Computed values

LiNi2Mn [Fm-3m] was studied in r²SCAN, where its volume equals 11 Å³ per atom.
wurtzite ZnTe [P63mc] ((11-20)-plane biaxial strain: -3%) was studied in HSE, where its mean electron effective mass equals 0.20 electron masses. When unstrained ZnTe (cubic, F-43m) is measured, the electron mass is 0.122 m_e.
CoCu5Al4 [P3m1] was studied in SevenNet-l3i5 (machine-learned potential), where its shear modulus (Hill average) equals 40.55 GPa, its Young's modulus (Hill average) equals 110.5 GPa, its elastic constant C11 equals 199.3 GPa, its elastic constant C12 equals 129.6 GPa, its elastic constant C13 equals 89.48 GPa and its elastic constant C33 equals 191.0 GPa.
Within MS1, MoPt5 [P4/mmm] is found to have a density of states within about 0.2 eV of the Fermi level of 1.108 states/eV per atom.
Ti4C2PSe [P-6m2] was studied in HSE, where its elastic constant C33 equals 392.1 GPa, its elastic constant C44 equals 175.8 GPa, its Poisson's ratio (Hill average) equals 0.201, its longitudinal speed of sound in a polycrystal equals 8.570 km/s, its transverse speed of sound in a polycrystal equals 5.243 km/s and its elastic Debye temperature equals 738.1 K.
Within r²SCAN, NiCo3Rh8Mo4 [Cm] ((010)-plane biaxial strain: -1%) is found to have a density of states within about 0.4 eV of the Fermi level of 0.696 states/eV per atom, a spin polarisation near the Fermi level of -1.10 % and a largest spin moment on one atom of 1.648 μB.
Within N12, Co3FeY2 [R-3m] is found to have a formation energy of -0.2 eV per atom.
Within HSE, AuSr2P [R3m] is found to have a mean electron effective mass of 0.39 electron masses.
ordered CuGa0.5Al0.5Se2 [Aem2] was studied in r2SCANh, where its computed band gap equals 0.7 eV. Experiment gives CuGa0.5Al0.5Se2 (alloy) a band gap of 2.21 eV (single crystal, 10 K, from A exciton series, wavelength-modulated reflectivity).
Cd6SnS3Se4 [Cm] (+2% biaxial strain in the (001) plane) was studied in HSE (remark: doubtful), where its computed band gap equals 0.4 eV.
InCr6Si [Pm-3] ((001)-plane biaxial strain: +2%) was studied in LDA, where its density of states within about 0.2 eV of the Fermi level equals 0.703 states/eV per atom.
Within GGA-PBEsol, NiCu3Ta12 [I4/mmm] (remark: without LO-TO splitting) is found to have a highest zone-center phonon frequency of 221 cm⁻¹.
CdAuCaGe2 [I-4m2] was studied in r²SCAN, where its density of states within about 0.2 eV of the Fermi level equals 0.198 states/eV per atom.
Within LAK, Ni2PdCoSi4 [Pm] ((001)-plane biaxial strain: +3%) is found to have a density of states within about 0.2 eV of the Fermi level of 0.260 states/eV per atom.
Within r2SCAN+SOC, TiZr4C4 [I4/m] (remark: doubtful: it includes the strain energy of another functional's geometry) is found to have a formation energy of -1.0 eV per atom.
Au4Pd4Ge [I4/mmm] was studied in HSE12s, where its density of states within about 0.2 eV of the Fermi level equals 0.279 states/eV per atom.
Au2Cu2SnBi [Cmcm] was studied in GGA-PBEsol (remark: doubtful), where its energy relative to the I4mm order equals 0.898 meV/atom.
Within MACE-MPA-0 (machine-learned potential), CdIn6Eu2 [P-3m1] is found to have a volume of 28 Å³ per atom.
ordered La4AlSbSe0.5S1.5 [C2/m] was studied in HISS, where its computed band gap equals 0.0 eV.
Within r²SCAN, Ga2MnV3C2 [P-3m1] (ordered P-3m1 structure with 0% unlike-atom pairs) is found to have a net magnetic moment of 0.3 μB per atom.
TiO2 [P63/mmc] was studied in WC, where its computed smallest direct gap equals 3.379 eV. When TiO2 (anatase, I41/amd) is measured, the smallest direct gap is 3.5 eV.
Within GGA-PBEsol, WVO2 [R-3m] is found to have a formation energy of -1.6 eV per atom.
Pb2TiO4 [I4/mmm] was studied in TASK (remark: doubtful), where its mean electron effective mass equals 0.74 electron masses.
Mn2S3 [R-3c] (under 6 GPa pressure) was studied in mBEEF, where its net magnetic moment equals 0.0 μB per atom.
In7Ge5 [Pmm2] was studied in PET-MAD-S 1.6 (machine-learned potential), where its lowest optical phonon at the zone centre (negative if imaginary) equals -51.89 cm⁻¹.
Within SG4, Zn3SbI3 [Pm] (remark: without LO-TO splitting) is found to have a highest zone-center phonon frequency of 246 cm⁻¹.
Within GGA-PBEsol, bcc Fe ((110)-plane biaxial strain: +3%) is found to have an orbital moment of the most magnetic element of 0.049 μB, an energy relative to the unstrained cell of 20.70 meV/atom and a mean in-plane stress, positive in tension of 9.509 GPa.
HfCa2GeO6 [I4/m] was studied in evGW@r2SCAN, where its onset of strong absorption (10 per μm) equals 8.655 eV, its reflectance at 589 nm equals 8.729 %, its refractive index at 589 nm equals 1.839, its extinction coefficient at 589 nm equals 0.000, its refractive index at 193 nm equals 2.062 and its extinction coefficient at 193 nm equals 0.000.
ε-Ni3N (+3% biaxial (10-10) strain at constant perpendicular cell length) was studied in GGA-PBEsol, where its density of states within about 0.2 eV of the Fermi level equals 0.655 states/eV per atom, its energy relative to the unstrained cell equals 24.54 meV/atom and its mean in-plane stress, positive in tension equals 12.64 GPa.
Hf2Sn3S6Se4 [P3m1] (at 2 GPa) was studied in PET-MAD-S 1.6+D3(BJ) (machine-learned potential), where its volume equals 23 Å³ per atom.
Within HISS, YCrFeCoC [Pmmm] (-4.5% biaxial strain in the (001) plane, other dimensions held) is found to have a computed band gap of 0.0 eV.
Ga7P4Sb3 [R3m] ((11-20)-plane biaxial strain: +0.75%) was studied in PET-OMat-S (machine-learned potential), where its volume equals 25 Å³ per atom.